Calculated properties

Cd(OH)2 [P-3m1] was studied in r²SCAN, where its net magnetic moment μ equals 0.0 μB/atom.